Simulation summary

1. Si0.5Ge0.5(100), with OH on each dimer's Si and H on its Ge, on alternate sides of the row, gain peak (mostly the antisymmetric C-H stretch of CH3 bonded to N; the lower in wavenumber of 2 such) in the infrared difference spectrum (after less before, reacting groups only, field normal to the surface, 20 cm-1 line width) of the step O-H* + Hf(NMe2)4 → O-Hf(NMe2)3* + HNMe2, 1.2 nm² cell: r2SCAN+rVV10 (remark: not checked against measurements; one random arrangement of the alloy; the product may have lower forms) infrared intensity gained (per cell, as that of one line of the same height) 130 km/mol
2. rhombohedral aluminium fluoride, Ag interstitial defect (Ag$_{i}$): r2SCAN (remark: the spin is unsure; a lower state may be missing) unpaired electrons (charge +2) 1, unpaired electrons (charge +1) 0.0, local moment on the Ag atom (charge +2, in its PAW sphere) 0.64 μB
3. reaction AlH3(N(CH3)3)* → AlH2(N(CH3)3)* + H* on Al-terminated γ-TiAl(110) precovered with 6.6 I per nm², A = 1.37 nm²: harmonic transition-state theory on RPBE//rev-vdW-DF2 (remark: the layer rearranges into a higher form than its reference, and a lower one may exist; it may split as it lands; the surface itself rearranges; may include a further rebuilding of the surface; no saddle was found on the path; may be too fast, as any rise to the separated fragments isn't counted; the reactant is unbound in this method, so this means little) log10 of the forward rate constant in s⁻¹ (200 °C) 12.9, log10 of the forward rate constant in s⁻¹ (300 °C) 12.9, log10 of the forward rate constant in s⁻¹ (400 °C) 13.0
4. clean (0001) surface of ruthenium, band of the antisymmetric Si-C stretch of CH3 bonded to Ru and Si (one mode per cell) at the reacting site before the step Cl* + SiMe3* → SiMe3Cl (earlier: SiMe3Cl dissociates at its bond to Cl), simulation cell of 1.0 nm²: r2SCAN+rVV10 (remark: not checked against measurements) infrared intensity (per cell, field normal to the surface) 0.0 km/mol
5. one F atom replacing one O atom in amorphous Ga-Zn oxide (Ga:Zn atomic ratio 2:1), in place of an O atom that had two Ga neighbors at 1.82 and 1.84 Å and one Zn neighbor at 1.95 Å: HISS (remark: a learned potential made the glass; not checked against measurements; one site in one model; a lower form exists; includes a lasting rearrangement of the glass) Fermi level, counted upwards from the conduction band minimum, at which the ion takes two electrons and parts into a neutral O vacancy and a distant ion (charge +1) -0.56 eV
6. an N vacancy near the interface of SiO2 on the polar faces of GaN, 3.2 Å into the GaN from interface 2, the N face, (000-1), of GaN against SiO2, at a site bonded to 4 Ga: HSE06 (remark: one site in one model; this method missed its lab check) isotropic Ga-69 hyperfine coupling of the atom with the most spin (charge state 0) 1576.8 MHz
7. adsorbate-free monoclinic ZrO$_2$($\bar{1}$11), band of the Mo-O stretch of O bonded to Mo and Zr (the lower in wavenumber of 2 such; one mode per cell) at the reacting site after the step MoO2Cl2 → MoO2Cl* + Cl*, simulation cell of 1.3 nm²: PBEsol (remark: such values missed their lab check in r2SCAN+rVV10; the product may have lower forms) harmonic wavenumber 827 cm-1
8. wurtzite AlN [P63mc], Ca on Al's site next to Zn on Al's site, charge +1, spin 3/2, about Cs symmetry, nucleus: Al with 4 N at 1.86 to 1.89 Å, 3.97 Å from the atom with the most spin, mean of 2 alike: r2SCAN on HSE06 geometries (remark: a state with opposed spins is lower; the ground state is unsure; the isotropic part lacks core polarization) isotropic ²⁷Al hyperfine coupling a -8.25 MHz, axial ²⁷Al hyperfine coupling b (A∥ = a + 2b) 0.23 MHz
9. Au dissolved interstitially in a-SiCN:H with 39% H, 0 charge state, average over supercells: r2SCAN+rVV10 on r2SCAN geometries (remark: not checked against measurements; the glass is a bond-switching model; a lower path may be missing; charge or spin leaves the guest in some cells) barrier to migrate 10 Å from its lowest site 1.46 eV
10. Co diffusion along the Σ5 (210)[001] symmetric tilt grain boundary in fcc Rh: PBEsol (remark: the same calculation in r2SCAN missed its lab check) energy of the substitutional Co above the most stable state of Co there 0.00 eV, energy of the pair of substitutional Co and a vacancy on Rh sites above the most stable state of Co there 1.24 eV, energy of the Co interstitial or interstitialcy above the most stable state of Co there 0.32 eV
11. α-cristobalite SiO2(101) with 4.9 single silanols per nm², band of the bend of OH bonded to Hf and Si (one mode per cell) at the reacting site after the step O-H* + Hf(NEt2)4 → O-Hf(NEt2)3* + HNEt2, 1.6 nm² cell: r2SCAN+rVV10 (remark: such values missed their lab check in r2SCAN+rVV10; the product may have lower forms) harmonic wavenumber 908 cm-1
12. substitutional Ag at a top-layer Sc site of the Sc-terminated ScSi(010) surface, cell axes ordered c < a < b: rev-vdW-DF2 (remark: this method missed its lab check on pure metals) substitution energy (Ag taken from solid Ag, Sc returned to solid Sc) 1.91 eV, segregation energy (from the like site 4.8 Å deep, negative if this site is favored) -0.61 eV